OV (q = 0) in zinc-blende SiC with Sn and C on the side and back sites, respectively, and strain components (−1%, −1%, +0.5%)
functional: VASP (PBE)
zero-field splitting D: 2306 MHz
rhombic zero-field splitting parameter E: 340 MHz
isotropic hyperfine coupling of ¹³C at C1: 59.4 MHz

VV⁰ in 3C-SiC with side Ge and back Sn at (+2, +2, −2)% strain
functional: our DFT code (PBE, 216 sites)
zero-field splitting D: 771.8 MHz
isotropic hyperfine coupling of ¹³C at C1: 83.3 MHz
dipolar hf parameter b (¹³C, C1): 19.5 MHz